Formula; Space group; Case; Theory; Remark; Vacuum work function [eV]
Mg₂PtPd₃; Cmmm; (010) surface, 12.1 Å thick layer; DFT-r2SCAN; -; 4.46
CaLa₄Zn₅; P4/mmm; (101) surface, 10.8 Å thick layer; DFT-HSE06; -; 3.02
Cr₂WMoN₄; P6̄m2; (112̄0) surface, 5.6 Å thick layer; DFT-PBEsol; doubtful; 4.36
TiWN; I4₁md; (110) surface, 7.4 Å thick layer; DFT (LDA); -; 3.90
Fe₂Ga₃; P3̄m1; (0001) surface, 4.9 Å thick layer; DFT-r2SCAN; -; 4.77
TiMnFePt; F4̄3m; (110) surface, 4.2 Å thick layer; DFT-PBEsol; doubtful; 4.41
Sc3IrGa5; P-62m; (10-10) surface, 17.1 Å film; DFT-r2SCAN; -; 3.69
MgNi₂Si₂; I4/mmm; (100) surface, 7.6 Å thick layer; DFT-r2SCAN; -; 4.67
Ta4Co5; I4/mmm; (100) surface, 4.0 Å film; PBEsol+SOC; -; 4.00
YScInAl; F4̄3m; (110) surface, 7.5 Å thick layer; rev-vdW-DF2; -; 4.09
Na₆MgSn₂; C2/m; (010) surface, 10.9 Å thick layer; r²SCAN+SOC; -; 3.26
YRuSn3; I4mm; (100) surface, 9.3 Å film; DFT-PBEsol; doubtful: the cells may differ in a second way, such as a distortion that only some of them made, so their differences needn't come from the stated change; 4.25
Sr2Pd; I4/mcm; (100) surface, 3.7 Å film; DFT-HSE06; -; 2.45
La4YSe5; I4/m; (001) surface, 11.9 Å film; DFT-PBEsol; -; 2.53
NbSiSb; P4/nmm; (101) surface, 9.9 Å thick layer; DFT-PBEsol; -; 4.76
Fe₃As; P6₃/mmc; (0001) surface, 6.3 Å thick layer; LDA+SOC; -; 4.81
HfBiTe; R-3m; sheet, 2 layers; rev-vdW-DF2; -; 4.96
Pt₂Pd₃Cu; P4/mmm; (101) surface, 10.7 Å thick layer; optB88-vdW; -; 5.18
MgZrRhIn; F4̄3m; (110) surface, 9.3 Å thick layer; DFT-HSE06; -; 3.78
TiTa₂NbC₄; I4̄m2; (100) surface, 4.4 Å thick layer; HSE12s; -; 3.26
RuPtP; -; slab cut parallel to the (110) plane, with a thickness of about 8 Å; DFT-r2SCAN; -; 4.81
TiNb₂Ge₆; C222; (001) surface, 20.3 Å thick layer; DFT-PBEsol; -; 4.17
Ti₅C₄O; Immm; (010) surface, 8.5 Å thick layer; DFT-HSE06; -; 3.36
V4Mo; R-3m; (0001) surface, 4.3 Å film; r²SCAN+SOC; -; 3.57
Zr₃FeN; Cmcm; (110) surface, 12.5 Å thick layer; DFT (LDA); -; 3.28
FeCo₅; Cmmm; (010) surface, 10.5 Å thick layer; DFT-HSE06; -; 4.08
TaW5Mo4; P4/mmm; (110) surface, 4.5 Å film; DFT-HSE06; -; 4.66
HfNbAu; P4/nmm; (100) surface, 8.5 Å thick layer; DFT-PBEsol; -; 3.87
Zr₅Zn; P4/mmm; (110) surface, 8.9 Å thick layer; DFT-PBEsol; -; 4.04
Rh₂Co₃; R3̄m; (112̄0) surface, 10.3 Å thick layer; DFT-PBEsol; -; 4.55
Sc3RuPt2; -; (10-10) film, about 12 Å thick ({211} on the underlying cubic axes), with Ir for the outermost Pt; DFT-r2SCAN; -; 3.59
BiTeSe₄; P1̄; two-dimensional crystal, 3 ML; DFT (LDA); -; 5.98